DFT results

When the etch step (*O)3Si(OH) + HF(g) → (*O)3SiF + H2O(g) (HF replacing OH, with a neighbouring group of the surface as the proton's relay) on amorphous SiO2 with an OH coverage of 4.1 nm⁻² (site with one Si atom initially bonded to four O atoms (1.59, 1.61, 1.64, 1.65 Å), 1.45 nm² surface cell) is calculated with transition-state theory on HSE06-D3(BJ)//r2SCAN+rVV10 (remark: r2SCAN+rVV10 missed its lab check on barriers; one patch of a glass that a learned potential made; one site of one small amorphous model; the surface is metastable, as it has a lower form), the lg(r/s⁻¹) per free surface site at 250 °C, starting from the gas at a pressure of 1 Torr is 0.7, the lg(r/s⁻¹) per free surface site at 600 °C, starting from the gas at a pressure of 1 Torr is 1.1, the log10 of the unimolecular rate constant in s⁻¹ at 25 °C, adsorbed state to transition state is -2.3, the log10 of the unimolecular rate constant in s⁻¹ at 250 °C, adsorbed state to transition state is 3.6 and the log10 of the unimolecular rate constant in s⁻¹ at 600 °C, adsorbed state to transition state is 6.7. When the reaction Si-H* + GaMe3 → Si-GaMe2* + CH4 (ligand exchange on a hydrogen-ended surface) on H-terminated Si(111) (one H per surface Si atom) (computational cell spanning 1.15 nm^2) is calculated with transition-state theory on HSE06-D3(BJ)//r2SCAN+rVV10 with a CCSD(T) cluster correction (remark: not checked against measurements), the lg(r/s⁻¹) per vacant site for reaction from the gas phase at 100 °C and 1 Torr is -13.2, the lg(r/s⁻¹) per vacant site for reaction from the gas phase at 200 °C and 1 Torr is -10.3, the lg(r/s⁻¹) per vacant site for reaction from the gas phase at 300 °C and 1 Torr is -8.5, the lg(r/s⁻¹) per vacant site for reaction from the gas phase at 400 °C and 1 Torr is -7.1, the common logarithm of the rate coefficient in s⁻¹ for reaction from the adsorbed state at T = 100 °C is -7.1 and the common logarithm of the rate coefficient in s⁻¹ for reaction from the adsorbed state at T = 200 °C is -3.2. We ran transition-state theory on HSE06-D3(BJ)//r2SCAN+rVV10 on the reaction GeH4(g) → GeH3* + H* (dissociative adsorption; GeH3 goes to the Ge rest atom and H to the Ge adatom) at an adatom and the nearest rest atom (bare Ge and bare Ge) on clean Ge(111)-2×2 with adatoms (1.66 nm² cell) (remark: r2SCAN+rVV10 missed its lab check on barriers) and found that its log rate (base 10, s⁻¹ per free site) with the gas at 1 Torr as the initial state, at 300 °C is -1.6, its log rate (base 10, s⁻¹ per free site) with the gas at 1 Torr as the initial state, at 400 °C is -1.0, its log rate (base 10, s⁻¹ per free site) with the gas at 1 Torr as the initial state, at 500 °C is -0.5, its log10 of the rate coefficient in s⁻¹ for crossing the barrier out of the adsorbed state at 300 °C is 3.9, its log10 of the rate coefficient in s⁻¹ for crossing the barrier out of the adsorbed state at 400 °C is 4.9 and its log10 of the rate coefficient in s⁻¹ for crossing the barrier out of the adsorbed state at 500 °C is 5.6. When the reaction Si-H* + ZrCl4 → Si-ZrCl3* + HCl (ligand exchange on a hydrogen-ended surface) on Si0.5Ge0.5(100)-(2×1), with one H on each dimer atom (1.22 nm² cell) is calculated with transition-state theory on ωB97M-V//r2SCAN+rVV10 with a CCSD(T) cluster correction (remark: not checked against measurements; one random arrangement of the alloy; the products lie above the transition state), the log rate (base 10, s⁻¹ per free site) with the gas at 1 Torr as the initial state, at 100 °C is -13.8, the log rate (base 10, s⁻¹ per free site) with the gas at 1 Torr as the initial state, at 200 °C is -10.5, the log rate (base 10, s⁻¹ per free site) with the gas at 1 Torr as the initial state, at 300 °C is -8.2, the log rate (base 10, s⁻¹ per free site) with the gas at 1 Torr as the initial state, at 400 °C is -6.7, the log10 of the rate coefficient in s⁻¹ for crossing the barrier out of the adsorbed state at 100 °C is -9.9 and the log10 of the rate coefficient in s⁻¹ for crossing the barrier out of the adsorbed state at 200 °C is -5.0. We ran transition-state theory on RPBE//r2SCAN+rVV10 on the etch step (*N)2(*NH)Si(OH) + HF(g) → (*N)(*NH)SiF(OH) + *NH (HF breaking the Si-N back bond (to *N)) on β-Si3N4(0001) with surface group densities of 6.0 nm⁻² for OH and 6.0 nm⁻² for NH (lateral cell size: 1.50 nm²) (remark: r2SCAN+rVV10 missed its lab check on barriers; the surface is metastable, as it has a lower form) and found that its log10 of the rate of passage through the TS in s⁻¹ per free site from the gas-phase reactant at 1 Torr and 25 °C is -17.3, its log10 of the rate of passage through the TS in s⁻¹ per free site from the gas-phase reactant at 1 Torr and 250 °C is -8.9, its log10 of the rate of passage through the TS in s⁻¹ per free site from the gas-phase reactant at 1 Torr and 600 °C is -4.4, its common logarithm of the rate coefficient in s⁻¹ for crossing the barrier from the adsorbed state at 25 °C is -10.6 and its common logarithm of the rate coefficient in s⁻¹ for crossing the barrier from the adsorbed state at 250 °C is -0.9.